Calculated properties

EAM (force field) predicts that the (110) surface of NiAl4 [I4/mmm] (5.9 Å film) has a surface energy of 1.2 J m-2.
N12 gives a (0 1 0) slab of monoclinic scandium sulfide (Sc2S3) [C2/c, monoclinic] (21.7 Å thick layer) (remark: doubtful: it includes the strain energy of another functional's geometry) a surface energy of 0.4 J m-2.
MACE-MPA-0 (machine-learned potential) predicts that a (1 1 0) slab of tetragonal tungsten vanadium oxide (WVO4) [I4_1md, tetragonal] (9.4 Å thick layer) has a surface energy of 1.2 J m-2.
MACE-MPA-0 (machine-learned potential) gives a (0 1 0) slab of orthorhombic barium tin sulfide (BaSnS3) [Pnma, orthorhombic] (5.9 Å thick layer) a surface energy of 0.3 J m-2.
MS1 gives a (1 0 0) slab of Ruddlesden-Popper Ba2O4Sn [I4/mmm, tetragonal] (4.2 Å thick layer) (remark: doubtful: it includes the strain energy of another functional's geometry) a surface energy of 0.7 J m-2.
PBEsol predicts that the (010) surface of V2FePt3 [Cmmm] (17.0 Å film) (remark: not the ground state; doubtful) has a surface energy of 2.7 J m-2.
r2SCAN gives a (11-20) slab of trigonal Lu2O2Se [P-3m1, trigonal] (7.4 Å thick layer) a surface energy of 1.2 J m-2.
HSE06 gives a (1 0 0) slab of tetragonal indium phosphide (InP) [P4_2/mnm, tetragonal] (10.8 Å thick layer) a surface energy of 0.4 J m-2. Experiment gives InP (F-43m) a surface energy of 0.86 J/m² ((110) face, fracture surface energy).
PBEsol predicts that a (0 1 0) slab of monoclinic Zr2RhAu6 intermetallic [C2/m, monoclinic] (7.7 Å thick layer) has a surface energy of 1.7 J m-2.
r²SCAN+SOC predicts that the (110) surface of WMo9 [P4/mmm] (8.9 Å film) (remark: doubtful: it includes the strain energy of another functional's geometry) has a surface energy of 3.1 J m-2.
PBEsol predicts that a (10-10) slab of trigonal scandium carbide (Sc2C) [P-3m1, trigonal] (14.2 Å thick layer) (remark: doubtful: the cells may differ in a second way, such as a distortion that only some of them made, so their differences needn't come from the stated change) has a surface energy of 1.6 J m-2.
r2SCAN gives a (1 1 0) slab of monoclinic Br4Cl2ReTl2 [C2/m, monoclinic] (11.5 Å thick layer) (remark: not the ground state) a surface energy of 0.1 J m-2.